Simulation summary

Y3InN2 [P63/mmc], neutral Y interstitial, 36-atom cell, from the pure elements / DFT-PBEsol / defect formation energy 1.1 eV
ilmenite MgTiO3, gallium substitutional on titanium, 1 in 8 / r2SCAN+rVV10 / net spin magnetic moment per cell 1 μB / highest spin moment of any atom 0.187 μB
ordered Mg0.4Cd0.6S [No. 166], (11-20) face, 3.8 Å film / DFT-PBEsol / electron affinity 4.1 eV
MgHfIr2 intermetallic [No. 225] / r2SCAN-L / average DOS within approximately ±0.2 eV of the Fermi level 0.093 states/eV per atom
Ti2TaMn intermetallic [No. 123] / DFT-PBEsol / bulk modulus 173 GPa
stishovite (SiO2) [No. 136], (001) face, 9.4 Å film / DFT (r2SCAN) / electron affinity 3.7 eV; vs experiment: SiO2 (amorphous): electron affinity 0.9 eV (300 K, approximate)
CaAu2Si2 (calcium gold silicide) [No. 139], (100) face, 10.8 Å film / TM / average DOS within approximately ±0.2 eV of the Fermi level 0.404 states/eV per atom
Hf4ZnInN2 (hafnium zinc indium nitride) [No. 187], neutral hafnium vacancy defect (site 2 of 2), 32-atom cell / DFT (r2SCAN) / average DOS within approximately ±0.4 eV of the Fermi level 0.365 states/eV per atom
SrAgCuGe2 (strontium silver copper germanide) [No. 119], neutral native silver interstitial, 25-atom cell / DFT-PBEsol / average DOS within approximately ±0.4 eV of the Fermi level 0.305 states/eV per atom
Mn3FeCo4 [Pmm2] / DFT (LDA) / average DOS within approximately ±0.4 eV of the Fermi level 1.382 states/eV per atom / spin polarisation in the vicinity of the Fermi level 11.23 % / highest spin moment of any atom 1.257 μB
MoAl3Cu2 [Imm2] / DFT-PBEsol (remark: doubtful: the cell and its end members may not have kept one structure) / mixing energy relative to MoAl5 and MoCu5 in the R32 structure -184.0 meV/atom
Pd3Ag2Sn intermetallic [No. 10], (001) face, 6.9 Å film / DFT (r2SCAN) / average DOS within approximately ±0.2 eV of the Fermi level 0.302 states/eV per atom
Ba2Zn3In2 intermetallic [No. 12] / DFT (r2SCAN) / average DOS within approximately ±0.4 eV of the Fermi level 0.671 states/eV per atom
RbLiMoO4 [Cc], Na substituting for Li, 1 in 4 / hybrid DFT (HSE06) / calculated width of the largest electronic gap close to EF 6.260 eV / calculated electronic gap between occupied and empty levels 6.260 eV
MoPd3Rh5 [Imm2] / r2SCAN-L / average DOS within approximately ±0.4 eV of the Fermi level 1.031 states/eV per atom
Nb4Ru5Ir intermetallic [No. 2], (100) face, 8.9 Å film / r2SCAN-L / E_vac − EF 4.1 eV
LiAuH2 [R-3m], (11-20) surface, 4.7 Å film / hybrid DFT (HSE06) / calculated Eg 2.4 eV
ordered InAs0.25Sb0.75 [No. 6], neutral antimony on the indium site (site 1 of 4), 32-atom cell, from the pure elements / SOGGA (remark: doubtful: it includes the strain energy of another functional's geometry) / defect formation energy 1.2 eV
Pd3AuSn2Sb6 (palladium gold tin antimonide) [No. 148], silver substitutional on palladium, 1 in 6 / r2SCAN+rVV10+SOC (remark: doubtful: it includes the strain energy of another functional's geometry) / energy of substitution 1.4 eV
ScPd7Ge2 (scandium palladium germanide) [No. 139] / DFT (r2SCAN) / volume per atom 16 Å3/atom
Ti4NO [I41md], (100) surface, 10.4 Å film / DFT-PBEsol / surface formation energy 2.5 J m-2
ZnMoO4 [C2/m], Cl substituting for O (site 3 of 5), 1 in 16 / BEEF-vdW (remark: doubtful: it includes the strain energy of another functional's geometry) / energy of substitution 2.4 eV
Ta2Ni3Rh intermetallic [No. 38] / hybrid DFT (HSE06) / formation energy from the elements -0.4 eV per atom
AuSbTe [No. 15], bismuth substitutional on tellurium, 1 in 12 / DFT (r2SCAN) / lattice constant a 12.10 angstrom / unit-cell parameter b 4.717 angstrom / unit-cell parameter c 12.55 angstrom / avg. dopant–NN distance (6 neighbors) 3.231 angstrom / relative change in volume per atom -0.991 %